Calculated properties

crystal; space group; case; theory; remark; result
LiBa2CuO4; P4/mmm; -; r2SCAN; doubtful; hole effective mass mh* harmonically averaged over directions 1.163 m₀
delafossite AgScO2; R-3m; -; PBEsol; -; hole effective mass mh* harmonically averaged over directions 0.625 m₀
Al2SeSBr2; Pm; -; r2SCAN+D3(BJ); doubtful; hole effective mass mh* harmonically averaged over directions 1.045 m₀
CsBiTe2; R3m; -; PBEsol+D3(BJ); doubtful; hole effective mass mh* harmonically averaged over directions 1.615 m₀
bismuth niobate (BiNbO4); Cmc2_1; -; PBEsol; -; "hole effective mass mh* harmonically averaged over directions 1.442 m₀; median ħω of optical transitions 5.486 eV"
Ba2CPNIBr; Pm; superlattice with 2/2 periodicity; r2SCAN; doubtful; hole effective mass mh* harmonically averaged over directions 2.042 m₀
cubic boron arsenide; -; -; LDA; -; "hole effective mass mh* harmonically averaged over directions 0.233 m₀; median ħω of optical transitions 5.612 eV"
Lu2H2ClI3; P3m1; -; r2SCAN+rVV10; -; hole effective mass mh* harmonically averaged over directions 1.060 m₀
ZrSnSe4; I-4; -; PBEsol; doubtful; hole effective mass mh* harmonically averaged over directions 0.649 m₀
CuBSeS; I212121; 1 + 1 superlattice; TASK; -; "hole effective mass mh* harmonically averaged over directions 0.774 m₀; median ħω of optical transitions 6.398 eV"
aluminium telluride (Al2Te3); I4_1md; -; r2SCAN; -; hole effective mass mh* harmonically averaged over directions 0.455 m₀
FrCsPtH2; I4mm; 1 + 1 superlattice; r2SCAN; doubtful; hole effective mass mh* harmonically averaged over directions 2.671 m₀
RbZnP; P63/mmc; -; HSE06; -; hole effective mass mh* harmonically averaged over directions 0.227 m₀
Ti2Fe2Ir2AlGa; P-4m2; superlattice with 1/1 periodicity; r2SCAN; -; hole effective mass mh* harmonically averaged over directions 0.287 m₀
ZnCdTaN3; Cm; superlattice with 2/2 periodicity; r2SCAN; -; hole effective mass mh* harmonically averaged over directions 1.406 m₀
Cu2InAlS2Te2; P1; -; AM05; -; hole effective mass mh* harmonically averaged over directions 0.330 m₀
ferroelectric lithium tantalate; -; -; r2SCAN; doubtful; hole effective mass mh* harmonically averaged over directions 1.846 m₀
SnGeO4; I-4m2; -; HSE06; -; hole effective mass mh* harmonically averaged over directions 2.834 m₀
In2As2TeSSe4; P3m1; superlattice with 1/1 periodicity; rev-vdW-DF2; doubtful: the gap is so narrow that the bands may be inverted; hole effective mass mh* harmonically averaged over directions 0.858 m₀
Pb2Sn4S4TeSe; Cm; superlattice with 2/2 periodicity; PBEsol; -; hole effective mass mh* harmonically averaged over directions 0.303 m₀
Mg2ZrTiO6; R3; superlattice with 2/2 periodicity; r2SCAN; doubtful; hole effective mass mh* harmonically averaged over directions 2.159 m₀
LaYTa2O8; Cm; superlattice with 1/1 periodicity; r2SCAN; doubtful; hole effective mass mh* harmonically averaged over directions 3.246 m₀
SiGeSe2S2; P2_1; superlattice with 2/2 periodicity; rVV10; -; hole effective mass mh* harmonically averaged over directions 0.577 m₀
MgZnS2; P3m1; superlattice with 3/3 periodicity; HISS; -; "hole effective mass mh* harmonically averaged over directions 0.637 m₀; shear modulus (VRH average) 27.43 GPa; VRH-averaged elastic modulus E 72.83 GPa; Poisson's ratio (Voigt–Reuss–Hill average) 0.328; vL (polycrystal) 5.934 km s⁻¹; transverse wave speed cT in a polycrystalline solid 3.005 km s⁻¹"